Computed values

Q: What does HSE06+D3 give for monoclinic K2Sb4S7 in C2/c, No. 15?
A: The calculated band gap Eg is 1.85 eV.

Task: estimate the HSE06 hybrid DFT result for triclinic CdGe2O5 in P-1, No. 2.
Answer: calculated band gap Eg 3.56 eV

Q: What does HSE06 hybrid DFT give for NaMnF4 in P21/c?
A: The calculated band gap Eg is 4.16 eV.

Task: estimate the r2SCAN meta-GGA result for langbeinite-type Na2Mg2(SO4)3.
Answer: calculated band gap Eg 5.79 eV